Within DFT-HSE06, S_C with added H near the interface of SiO2 on the 4H polytype of SiC, (11-20) face (2.2 Å on the 4H-SiC side of interface 1) (remark: one site in one model) is found to have a spin-only total magnetic moment of the supercell, charge state +1 of 0.00 μB.
an O vacancy decorated with SH near the interface of amorphous SiO2 on amorphous InGaZnO4 (1.3 Å into the a-InGaZnO4 from interface 1) was studied in DFT-HSE06 (remark: one site in one model; the passivant doesn't stay bonded at the defect), where its spin-only total magnetic moment of the supercell, charge state +3 equals 0.00 μB.